DFT results

With HSE06, we obtain for Ir-site Fe in La2IrGe3 (Fmmm) (1 in 4) (remark: doubtful) a substitution energy of 1.56 eV.
With LDA, we obtain for Pb substituting for Ag in Cs2AgNbS4 (P-1) (1 in 4) (remark: doubtful: it includes the strain energy of another functional's geometry) a substitution energy of 1.57 eV.
Calculations on Zn-site Ga in Sr2Ag3Zn (Fmmm) (1 in 6) with vdW-DF-cx (remark: doubtful: it includes the strain energy of another functional's geometry) yield a substitution energy of -0.37 eV.
Calculations on Y-site La in Mg2YGe2 (I4/mmm) (1 in 5) with optB88-vdW (remark: doubtful: it includes the strain energy of another functional's geometry) yield a substitution energy of -0.63 eV.
With HSE06, we obtain for Nb substituting for Ti (13-fold site) in Ti4In2C (I41/amd) (1 in 16) a substitution energy of 0.18 eV.
With PBEsol, we obtain for Cd substituting for Ga in Y3Pd4Ga4 (C2/m) (1 in 12) a substitution energy of 0.88 eV.
With optB86b-vdW, we obtain for Co-site Ir in Co2HfSi2 (I4/mmm) (1 in 10) (remark: doubtful: it includes the strain energy of another functional's geometry) a substitution energy of -0.07 eV.
With r²SCAN, we obtain for Sr-site Na in Sr2Pt3Sn (R-3m) (1 in 8) a substitution energy of 0.79 eV.
With r²SCAN, we obtain for Y substituting for Ba (9-fold site) in Ba5Al5P (P-6m2) (1 in 15) a substitution energy of 0.50 eV.
Calculations on Si-site P (site 3 of 5) in ordered Ge0.375Si0.625 (P2/m) (1 in 20) with PBEsol yield a substitution energy of 0.24 eV.
Calculations on Si-site W in TaSi2 (P3212) (1 in 18) with rev-vdW-DF2 (remark: doubtful: it includes the strain energy of another functional's geometry) yield a substitution energy of 2.31 eV.
With PET-OMat-S (machine-learned potential), we obtain for Ag-site Mg in NaY2AgSe4 (P2/m) (1 in 4) a substitution energy of -1.44 eV.
With PET-MAD-S 1.6 (machine-learned potential), we obtain for Te-site Bi (3-fold site) in BaYAgTe3 (Cmcm) (1 in 18) a substitution energy of 2.13 eV.
With PBEsol, we obtain for P-site As in Y2Pd6P3 (P31m) (1 in 9) a substitution energy of 0.57 eV.
With r²SCAN, we obtain for Si-site Ga (next to 4 C) in ordered SnSi1.5Ge1.5C (I-4m2) (1 in 15) a substitution energy of -1.00 eV.
Calculations on vanadium-site Hf in MgCu2V2O8 (C2/m) (1 in 4) with r²SCAN (remark: not the ground state; doubtful: it includes the strain energy of another functional's geometry) yield a substitution energy of -1.58 eV.
Calculations on Zn-site Al (site 2 of 2) in BeZnTe2 (Cm) (1 in 8) with r²SCAN yield a substitution energy of 1.73 eV.
Calculations on Te-site Se (next to 1 Cd and 3 Zn) in ordered Cd0.5Zn0.5S0.75Te0.25 (P3m1) (1 in 6) with PBEsol yield a substitution energy of -0.70 eV.
Calculations on Pt-site Pd in L1₂-ordered Pt3Ag (1 in 24) with PBEsol yield a substitution energy of -0.09 eV.
Calculations on Hg-site Bi (site 2 of 3) in ordered Hg0.6Zn0.4Se (Cm) (1 in 9) with revTPSS (remark: doubtful: it includes the strain energy of another functional's geometry) yield a substitution energy of 0.67 eV.
Calculations on Si substituting for Ge in Y2Rh3Ge (R-3m) (1 in 4) with BEEF-vdW (remark: doubtful: it includes the strain energy of another functional's geometry) yield a substitution energy of -0.48 eV.
Calculations on a substitutional Hf dopant in fcc Zr (1 in 27) with AM05 (remark: doubtful: it includes the strain energy of another functional's geometry) yield a substitution energy of 0.09 eV.
With HSE06+D3(BJ), we obtain for Nb-site Pb (site 1 of 2) in NbS3-I (1 in 8) (remark: doubtful: it includes the strain energy of another functional's geometry) a substitution energy of 4.23 eV.
With WC, we obtain for Zn-site Ga in CaZnO2 (P3121) (1 in 9) (remark: doubtful: it includes the strain energy of another functional's geometry) a substitution energy of 0.33 eV.